| crystal | system | theory | remark | result |
|---|---|---|---|---|
| TiO₂:Ga,Ta (rutile, 1 Ga_Ti + 1 Ta_Ti in 8 f.u.) | lowest in energy of the arrangements tried, relaxed to σij = 0, Cm space group | HSE06 on r2SCAN+rVV10 geometries | not checked against measurements | calculated VBM–CBM gap 3.60 eV |
| layered hexagonal (held flat) Al0.75Sc0.25N with La on 12.5% of the cation sites | stress-free, one quasi-random Al30Sc12La6N48 cell | LDA | the same calculation in HSE06 missed its lab check | calculated VBM–CBM gap (counting any defect levels) 1.51 eV |
| polar o-Hf₀.₅Zr₀.₅O₂ with 3.12% of the cations replaced by Mg and 1.56% of the O sites left vacant as compensation | polar-phase (001) in-plane lattice, ε∥ = 0%, this phase in its lowest-energy epitaxial orientation, single quasirandom Zr₁₆Hf₁₅MgO₆₃ supercell | r²SCAN | not checked against measurements | calculated VBM–CBM gap (counting any defect levels) 4.17 eV |
| zinc blende Al0.83Sc0.17N with La on 8.33% of the cation sites | stress-free, one quasi-random Al36Sc8La4N48 cell | r2SCAN+rVV10 | the same calculation in HSE06 missed its lab check | calculated VBM–CBM gap (counting any defect levels) 2.93 eV |
| rutile TiO2 | (001) film strained 50% of the way to the lattice of MoO2, space group I-4 | HSE06 on r2SCAN+rVV10 geometries | not checked against measurements | calculated VBM–CBM gap 3.53 eV |
| polar orthorhombic (Pca21) Hf0.5Zr0.5O2 with Y on 12.5% of the cation sites and Nb on 12.5% of the cation sites | stress-free, one quasi-random Hf12Zr12Y4Nb4O64 cell, uniform polarization reversal through the tetragonal structure | HSE06 on r2SCAN+rVV10 geometries | - | calculated VBM–CBM gap (at the transition state) 4.71 eV |
| Pca2₁ ZrO₂ with 6.25% Ge on the cation sites | polar-phase (001) in-plane lattice, ε∥ = -2%, this phase in its lowest-energy epitaxial orientation, single quasirandom Zr₃₀Ge₂O₆₄ supercell | PBEsol | not checked against measurements | calculated VBM–CBM gap (counting any defect levels) 3.60 eV |
| 5-layer stack of BN in Ab Bc Ca Ac Ba stacking | stacking sequence read from the bottom up, capital letters denote anions | HSE06 on r2SCAN+rVV10 geometries | not checked against measurements | calculated VBM–CBM gap 5.34 eV |
| layered hexagonal (held flat) Ga0.75Sc0.25N with Lu on 2.08% of the cation sites | stress-free, one quasi-random Ga35Sc12LuN48 cell | HSE06 on r2SCAN+rVV10 geometries | this method missed its lab check | calculated VBM–CBM gap (counting any defect levels) 2.73 eV |
| polar orthorhombic HfO₂ (S.G. 29, Pca21), 4.69% O site vacancies, uncompensated | zero stress, Hf₃₂O₆₁ supercell, lowest-energy unconstrained polarization switching path found for 32 formula units | HSE06 on r2SCAN+rVV10 geometries | the saddle is unconfirmed | calculated VBM–CBM gap (at the transition state) 1.98 eV |
| La/Ta-codoped ZrO₂ in the antipolar Pbca phase, 6.25 cation% La and 6.25 cation% Ta | stress-free, Zr₂₈La₂Ta₂O₆₄ SQS supercell, one configuration | r²SCAN | not checked against measurements | calculated VBM–CBM gap (counting any defect levels) 4.01 eV |
| Ti-site-substituted BaTiO₃ in the perovskite structure (7 Hf per 8 f.u.) | one quasi-random cell, stress-free, space group Pm-3m | DD-PBE0 on r2SCAN+rVV10 geometries | not checked against measurements | calculated VBM–CBM gap 4.73 eV |
| polar orthorhombic (Pca21) ZrO₂ with Y on 12.5% of the cation sites and Ta on 12.5% of the cation sites | 0 GPa, one Zr₂₄Y₄Ta₄O₆₄ quasirandom supercell, spatially uniform +P to −P switching, tetragonal pathway | HSE06 on r2SCAN+rVV10 geometries | - | calculated VBM–CBM gap (at the transition state) 5.35 eV |
| a (111) superlattice of perovskite SrTiO3 and BaTiO3 | 1 and 1 cation planes in turn, stress-free, space group R3m | DD-PBE0 on r2SCAN+rVV10 geometries | not checked against measurements | calculated VBM–CBM gap 3.60 eV |
| O-doped wurtzite Al₀.₇₅Sc₀.₂₅N with O on 6.25% of anion sites and charge-compensating vacancies on 2.08% of cation sites | (0001) film, εxx = εyy = +2%, single SQS cell (Al₃₅Sc₁₂N₄₅O₃) | HSE06 on r2SCAN+rVV10 geometries | this method missed its lab check | calculated VBM–CBM gap (counting any defect levels) 4.47 eV |
| wurtzite Al₀.₆₇Sc₀.₃₃N:Si with 18.8% cation-site substitution and 6.25% of cation sites vacant for charge compensation | stress-free, Al₂₀Sc₁₆Si₉N₄₈ SQS supercell, one configuration | HSE06 on r2SCAN+rVV10 geometries | this method missed its lab check | calculated VBM–CBM gap (counting any defect levels) 3.22 eV |
| t-phase (P42/nmc) ZrO₂ with Si dopants on 6.25% of cation sites and non-charge-compensating vacancies on 3.12% of O sites | stress-free, Zr₃₀Si₂O₆₂ SQS supercell, one configuration | r2SCAN+rVV10 | not checked against measurements | calculated VBM–CBM gap (counting any defect levels) 1.34 eV |
| Sr-site-substituted SrTiO₃ in the perovskite structure (3 Ba per 4 f.u.) | lowest arrangement found, (111) film at +2% biaxial strain, space group Pm | HSE06 on r2SCAN+rVV10 geometries | not checked against measurements; for one orientation of the dopants | calculated VBM–CBM gap 3.93 eV |
| Pca2₁ Hf₀.₅Zr₀.₅O₂ with 6.25% Ti on the cation sites | (111) film, εxx = εyy = -3%, single SQS cell (Hf₁₅Zr₁₅Ti₂O₆₄) | HSE06 on r2SCAN+rVV10 geometries | not checked against measurements | calculated VBM–CBM gap (counting any defect levels) 4.78 eV |
| Zn-Mo co-doped wurtzite GaN with 25% Zn and 8.33% Mo on the cation sites | stress-free, Ga₃₂Zn₁₂Mo₄N₄₈ SQS supercell, one configuration | r²SCAN | the same calculation in HSE06 missed its lab check | calculated VBM–CBM gap (counting any defect levels) 0.11 eV |
| wurtzite GaN with Sc on 29.2% of the cation sites | stress-free, one quasi-random Ga34Sc14N48 cell, lowest unconstrained path found for polarization reversal in 48 formula units | HSE06 on r2SCAN+rVV10 geometries | - | calculated VBM–CBM gap (at the transition state) 3.44 eV |
| wurtzite GaN with compensating vacancies on 2.08% of the cation sites and compensating vacancies on 2.08% of the N sites | stress-free, Ga47N47 cell | HSE06 | this method missed its lab check | calculated VBM–CBM gap (counting any defect levels) 1.82 eV |
| polar o-HfO₂ with 6.25% of the cations replaced by Ca and 3.12% of the O sites left vacant as compensation | (001) film, εxx = εyy = -2%, single SQS cell (Hf₃₀Ca₂O₆₂) | r2SCAN+rVV10 | not checked against measurements | calculated VBM–CBM gap (counting any defect levels) 4.04 eV |
| GaN in the flat-layer P6_3/mmc-type hexagonal structure (planarity imposed), 50% of cation sites occupied by Sc | in-plane lattice fixed to that of wurtzite (0001) at +1% biaxial strain, one Ga₂₄Sc₂₄N₄₈ special quasirandom structure | HSE06 on r2SCAN+rVV10 geometries | this method missed its lab check | calculated VBM–CBM gap (counting any defect levels) 2.51 eV |
| polar o-ZrO₂ with 6.25% of the cations replaced by Al and 1.56% of the O sites left vacant as compensation | (111) thin film, +1% epitaxial strain, one Zr₃₀Al₂O₆₃ SQS supercell, lowest unconstrained path found for ferroelectric switching of 32 f.u. | HSE06 on r2SCAN+rVV10 geometries | - | calculated VBM–CBM gap (at the transition state) 5.11 eV |
| (010) 180° DW in polar Pca21-phase HfO₂ | with the tetragonal pattern reversed and the polar layers in register, which is locally Pbca, strained across the polar axis by 0% along a and +3% along b | HSE06 on r2SCAN+rVV10 geometries | not checked against measurements | calculated VBM–CBM gap (of a single domain, on the supercell's k-mesh) 6.04 eV; calculated VBM–CBM gap (with the walls, on the supercell's k-mesh) 5.91 eV; VBM energy measured from the VBM of a single domain -0.01 eV; conduction band edge relative to a single domain's -0.14 eV |
| 180° domain wall on the (112̄0) plane in wurtzite CdSe | armchair polarity inversion boundary | HSE06 on r2SCAN+rVV10 geometries | not checked against measurements; small changes of the gap are unreliable | calculated VBM–CBM gap (of a single domain, on the supercell's k-mesh) 1.53 eV; calculated VBM–CBM gap (with the walls, on the supercell's k-mesh) 1.57 eV; VBM energy measured from the VBM of a single domain 0.00 eV; conduction band edge relative to a single domain's 0.04 eV |
| B-doped wurtzite AlN with B on 16.7% of cation sites | (0001) film, +2% biaxial strain, Al₄₀B₈N₄₈ SQS cell, homogeneous polarization switching via the h-BN-like structure | HSE06 on r2SCAN+rVV10 geometries | - | calculated VBM–CBM gap (at the transition state) 4.34 eV |
| monoclinic (P21/c) Hf0.5Zr0.5O2 with Nb on 12.5% of the cation sites and N on 6.25% of the anion sites | stress-free, one quasi-random Hf14Zr14Nb4O60N4 cell | HSE06 on r2SCAN+rVV10 geometries | not checked against measurements | calculated VBM–CBM gap (counting any defect levels) 4.08 eV |
| silicon-doped o-HfO₂ (Pbcn), dopant content 3.12% of cation sites | stress-free, Hf₃₁SiO₆₄ SQS supercell, one configuration | r²SCAN | not checked against measurements | calculated VBM–CBM gap (counting any defect levels) 4.97 eV |
| van der Waals stack of two oppositely oriented ZrSe₂ monolayers in the AbC AcB arrangement | stacking sequence read from the bottom up, capital letters denote anions | rev-vdW-DF2 with spin-orbit coupling | not checked against measurements | calculated VBM–CBM gap 0.16 eV |
| wurtzite Al0.67Sc0.33N with B on 16.7% of the cation sites | (0001) film at +2% biaxial strain, one quasi-random Al24Sc16B8N48 cell | HSE06 on r2SCAN+rVV10 geometries | this method missed its lab check | calculated VBM–CBM gap (counting any defect levels) 3.19 eV |